At the r2SCAN level, an O atom (bonded to 2 In and 2 Zn; 3.92 Å from the defect) at interstitial H (charge -1; as H on metal; nearest metals Ga at 1.7 Å, Ga at 1.8 Å, Ga at 2.5 Å, In at 2.8 Å and Ga at 3.2 Å) in amorphous phase of InGaZnO4 (270 K/ps quench) (remark: not checked against measurements; a learned potential made the glass; usually not the lowest form at this charge; includes a lasting rearrangement of the glass; without the cell's charged background, about 0.2 eV higher per unit of positive charge; with the core hole its sign may differ) shows an O 1s binding energy shift without final-state effects, relative to the O average in the defect-free film of -0.13 eV and an initial-state contribution to the O 1s binding energy shift, referenced to the same atom with no defect present of -0.14 eV.